gaseous WOF4(NHMe2), name: (dimethylamine)tetrafluorooxotungsten by ωB97X-D3(BJ) -> W–O distance 1.679 Å, center–ligand internuclear distance R(W–F) 1.872 Å, W–N distance 2.405 Å, smallest angle subtended at tungsten by two bonded fluorine atoms 88 degrees, θ_max(F–W–F) 160 degrees, smallest F–W–N valence angle 77 degrees
gaseous WOF4(PMe3) by PBE0-D3(BJ) -> d(W-O), centre to ligand 1.681 Å, d(W-F), centre to ligand 1.862 Å, d(W-P), centre to ligand 2.813 Å, intrinsic atomic orbital charge on the central W 2.18 e, Bader charge of the central W atom 3.25 e